Calculated properties

Crystal  Space group  Case  Method  Remark  Result
ZrN  Fm-3m  in uniaxial strain normal to (100), lateral lattice held  GGA-PBEsol  past the first instability in r2SCAN  Cauchy stress at 12% tensile strain 33.9 GPa; Cauchy stress at 13.4% tensile strain 34.1 GPa; Cauchy stress at 15% tensile strain 33.8 GPa; Cauchy stress at 18% tensile strain 32.5 GPa
hexagonal tungsten carbide  P-6m2, #187  WC-type structure, under a constant hydrostatic tension of 2 GPa, in tension along [2-1-10], other stresses relaxed, stress and strain counted from the hydrostatic state  GGA-PBEsol  -  Cauchy stress at 30% tensile strain 60.6 GPa